First-principles data

r²SCAN+rVV10 run on HfN₄Si₂ (#160), on the lattice of GeSi2N4 finished: calculated band gap = 2.68 eV
PBE run on Ge₂N₄Sn (#160), +1.6% biaxial strain in the (0001) plane finished: volume = 11.7 Å³/atom
MACE-MPA-0 (machine-learned potential) run on L21 AlCo₂V finished: bulk modulus = 199 GPa
PBEsol run on GaAlO3 (Cm), +2.25% biaxial strain in the (001) plane finished: electron effective mass = 0.30 m_e